## HfOsP (space group Pnma)
DFT (r2SCAN) results
enthalpy of formation: -0.97 eV per atom

## Hf2CuSb3 (space group P-4m2)
DFT (r2SCAN) results
shear modulus G: 50 GPa
tensile modulus: 129 GPa

## Tl2HgF6 (space group Cmmm)
DFT (r2SCAN) results
shear modulus G: 13 GPa
tensile modulus: 36 GPa

## Rb2LuBr4Cl (space group P4/mmm)
DFT (PBE) results
magnetic moment per atom: 0.00 Bohr magnetons per atom

## MnPd2F6 (space group P21)
r²SCAN+U results
V/N: 13.7 Å³ per atom

## MnCoB (space group Pmma)
DFT (r2SCAN) results
enthalpy of formation: -0.38 eV per atom

## CaH2B2O5 (space group I-42m)
DFT (r2SCAN) results
V/N: 9.3 Å³ per atom

## Ce4B7C9 (space group Pmm2)
DFT (r2SCAN) results
V/N: 10.9 Å³ per atom